At the PET-OMAD-S (machine-learned potential) level, the Rh2Si (1 0 0) surface (Pnma) (5.4 Å thick film) shows a surface energy of 2.48 J/m².